Simulation summary

At the r2SCAN level, YPdSn3 (space group Cmmm) shows an imaginary dielectric function ε2 (interband only) at 3 eV of 15 and an imaginary dielectric function ε2 (interband only) at 5 eV of 7.7.
At the r²SCAN+rVV10 level, monoclinic TlAgSbTe₃ (space group P2₁/m, No. 11) shows an average Bader volume of Tl of 30.1 Å^3, an average Bader volume of Ag of 20.0 Å^3, an average Bader volume of Sb of 24.0 Å^3 and an average Bader volume of Te of 37.7 Å^3.
At the r2SCAN level, orthorhombic TlFe₂Se₂ (space group Cmcm, No. 63) shows a theoretical bandgap energy of 0.22 eV.
At the r2SCAN level, Cu6ZnIn (space group Pmm2) shows an imaginary dielectric function ε2 (interband only) at 0.5 eV of 17, an imaginary dielectric function ε2 (interband only) at 0.75 eV of 25, an imaginary dielectric function ε2 (interband only) at 1 eV of 27, an imaginary dielectric function ε2 (interband only) at 1.25 eV of 17, an imaginary dielectric function ε2 (interband only) at 1.5 eV of 12 and an imaginary dielectric function ε2 (interband only) at 2 eV of 4.0.